Computed values

According to r²SCAN+rVV10, tetragonal (P42/nmc) Hf0.5Zr0.5O2 with Ti on 12.5% of the cation sites (clamped to the polar phase's (001) plane at -2% biaxial strain, in its own lowest orientation, one quasi-random Hf14Zr14Ti4O64 cell) (remark: the tetragonal cell is distorted, and is tetragonal only on average) has an effective coordination number of Ti of 4.8, a mean bond length of Ti of 1.908 Å, an effective coordination number of Hf of 6.2, a mean bond length of Hf of 2.104 Å, an effective coordination number of Zr of 6.6 and a mean bond length of Zr of 2.136 Å.